cyclo[CH(SiCl)CHCHCHCH] adsorbate on the Si-terminated (101̄2) surface of TaSi₂ / rev-vdW-DF2 / shortest Si-Ta distance (adsorbate Si, surface Ta) 2.63 angstrom / shortest bond from adsorbate Si to surface Si 2.67 angstrom / shortest C-Si distance (adsorbate C, surface Si) 1.93 angstrom / shortest C-Ta distance (adsorbate C, surface Ta) 2.77 angstrom / intramolecular Cl–Si bond length of the adsorbed species 2.16 angstrom / intramolecular Si–C bond length of the adsorbed species 1.95 angstrom